DFT results

[PBEsol] cubic RbCl [Fm3̄m], at the lattice parameters of KCl: calculated smallest direct gap = 5.337 eV; vs lab value: unstrained RbCl (NaCl type, Fm-3m): band gap = 8.2 eV
[optB88-vdW] L1₀-ordered AgAu, [100] axis strained uniaxially by +2%: DOS near E_F (about ±0.2 eV) = 0.293 states/eV per atom, average Fermi velocity = 12.47 10⁵ m/s, strain energy per atom = 0.960 meV per atom, stress along the uniaxial loading direction (positive for tension) = 0.913 GPa
[PET-MAD-S 1.6 (machine-learned potential)] PdAu3Sn2 [C2/m], -0.75% biaxial strain in the (001) plane: strain energy per atom = 0.395 meV per atom, half-trace of the in-plane stress tensor (compression negative) = -0.409 GPa
[SevenNet-0 (machine-learned potential)] Mn5Pt2Pd3 [P2/m], +2.4% biaxial strain in the (010) plane: strain energy per atom = 6.771 meV per atom, half-trace of the in-plane stress tensor (compression negative) = 3.202 GPa
[SevenNet-0 (machine-learned potential)] monoclinic Co₃NiSi₈ [C2/m], under biaxial strain of +1% in the (001) plane: strain energy per atom = 0.516 meV per atom, half-trace of the in-plane stress tensor (compression negative) = 0.697 GPa
[PET-OMat-S (machine-learned potential)] rhombohedral YAlO₃ [R3̄c], -3.6% [0001] uniaxial strain, lateral dimensions fixed: strain energy per atom = 15.64 meV per atom, stress along the uniaxial loading direction (positive for tension) = -14.04 GPa
[PBE] gamma′-Fe₃PdN, under biaxial strain of +3% in the (001) plane: net magnetization = 1.63 μB/atom
[PBE] orthorhombic HfGeTi₂Se₈ [Pmm2]: DOS near E_F (about ±0.4 eV) = 0.319 states/eV per atom